Computed values

the aqueous cleavage of the Si-O bond of SiF3-OSi(OH)3 (a cluster model of SiO2) by water (helped by NH4⁺), 3 further explicit waters, etchant at 1 mol/L, associative path / ωB97M-V/SMD//B3LYP-D4 (remark: this method missed its lab check) / gas-phase electronic part of the Gibbs energy barrier at 25 °C 32.1 kJ/mol / continuum solvation part of the Gibbs energy barrier at 25 °C -68.5 kJ/mol / zero-point part of the Gibbs energy barrier at 25 °C 13.2 kJ/mol / thermal enthalpy part of the Gibbs energy barrier at 25 °C -5.5 kJ/mol / entropic (-TΔS) part of the Gibbs energy barrier at 25 °C 68.2 kJ/mol
cubic In2O3, nickel-for-indium substitution, charge -1, spin 1, on the In site with 6 O at a mean 2.18 Å, about S6 symmetry, nucleus: In with 6 O at 2.15 to 2.23 Å, 3.3 Å from the atom with the most spin, mean of 6 alike / r2SCAN on HSE06 geometries / quadrupole coupling eQVzz/h of ¹¹⁵In -94.8 MHz / net spin on the atom (in its Voronoi cell) 0.000 electrons
third transition state in the aqueous cleavage of the Si-N bond of Si(NHSiH3)2(OH)-NHSiH3 (a cluster model of silicon nitride) by F⁻, 3 further explicit waters, etchant at 1 mol/L, associative path; at this point: Si-N breaks and H transfer / ωB97M-V/SMD//B3LYP-D4 / Si-N Wiberg bond order (bond to the leaving group) 0.31 / intrinsic atomic orbital charge on the central Si 1.77 e / intrinsic atomic orbital charge on the leaving N -0.95 e
a-InGaZnO (In:Ga:Zn = 4:2:3), Zn atom (bonded to 5 O; 3.08 Å from the defect) at an O vacancy holding one H (charge -1; as H on metal; the missing O was bonded to 2 In and 1 Zn; nearest metals In at 1.7 Å, In at 2.1 Å, Zn at 2.1 Å, In at 3.4 Å and In at 3.5 Å) / r2SCAN meta-GGA (remark: not checked against measurements; a learned potential made the glass; metals trap two of the electrons, and in HSE06 such forms are almost never as stable as charge +1; without the cell's charged background, about 0.2 eV higher per unit of positive charge; with the core hole its sign may differ) / initial-state Zn 1s binding-energy shift (relative to its element's mean in the defect-free film) -0.56 eV / initial-state Zn 1s binding-energy shift (relative to the same atom without the defect) 0.30 eV
AlN(10-10) surface without adsorbates, reaction SiH4(g) → SiH3* + H* (dissociative adsorption; SiH3 goes to the Al atom and H to the N atom) at two top atoms that surface each other across a trough (bare Al and bare N), in-plane supercell area 1.23 nm² / RPBE//r2SCAN+rVV10 (remark: r2SCAN+rVV10 missed its lab check on barriers) / activation barrier (from the adsorbed state) 0.54 eV / transition-state energy (relative to the separated reactants) 0.51 eV / reverse barrier 1.55 eV
MoOCl4 on the Co(0001) surface covered by one monolayer of H occupying fcc threefold hollows, molecularly adsorbed at 1.19 per nm² / r2SCAN+rVV10 / deformation energy of the surface 0.03 eV / deformation energy of the adsorbate 0.08 eV / interaction energy of the deformed adsorbate and surface -1.14 eV / nonlocal dispersion term of the adsorption energy -0.53 eV / zero-point energy change on adsorption 0.00 eV / highest harmonic wavenumber of the adsorbate 1063 cm-1
Cl-covered Ge(100) at 12.5 Cl atoms/nm², starting from the clean p(2×2) buckled-dimer surface, 1.28 nm² slab cell / r2SCAN+rVV10 (remark: a rebuilt layer, which a real surface needn't reach) / mean Bader charge before the modification (lifted surface Ge bonded to 2 Cl of the added atoms) 0.07 e / mean Bader charge after the modification (lifted surface Ge bonded to 2 Cl of the added atoms) 1.04 e / mean length of the intact back bonds to Ge before the modification (lifted surface Ge bonded to 2 Cl of the added atoms) 2.531 Å / mean length of the intact back bonds to Ge after the modification (lifted surface Ge bonded to 2 Cl of the added atoms) 2.503 Å
reaction Ti(N(CH3)2)2(NH2)Cl2* → Ti(N(CH3)2)2(NH2)Cl* + Cl* on N/Ti-terminated TiN(100) / r2SCAN+rVV10//rev-vdW-DF2 (remark: this method puts whole depositions too far uphill) / reaction energy (each species adsorbed separately) -0.13 eV